Simulation summary

PbZnTe₂ (Cm) was studied in rVV10, where its lattice constant a equals 7.621 Å, its lattice constant b equals 4.399 Å, its lattice constant c equals 8.867 Å, its density equals 6.154 g/cm³, its mean distance to the nearest neighbour equals 2.810 Å and its mean distance from Te to its 3 nearest neighbours equals 2.831 Å.
GaBNAs (P6̄m2) (under 0.5 GPa pressure) was studied in HSE06+D3, where its lattice constant a equals 3.264 Å, its density equals 4.333 g/cm³, its mean distance to the nearest neighbour equals 1.885 Å, its shortest distance from As to its first shell of neighbours equals 1.885 Å, its longest distance from As to its first shell of neighbours equals 1.885 Å and its change in volume equals -2.809 %.
Within hybrid DFT (HSE06), CdMnTe₂ (Pmm2) (remark: not the ground state) is found to have a lattice constant a of 4.593 Å, a lattice constant b of 4.593 Å, a lattice constant c of 19.38 Å, a density of 5.149 g/cm³ and a mean distance to the nearest neighbour of 2.795 Å.
Within DFT (r2SCAN), SrCa₅P₃At₃ (Cm) (under 4.5 GPa pressure) is found to have a lattice constant a of 7.351 Å, a lattice constant b of 12.73 Å, a lattice constant c of 7.734 Å, a density of 4.890 g/cm³, a mean distance to the nearest neighbour of 2.920 Å and a shortest distance from P to its first shell of neighbours of 2.774 Å.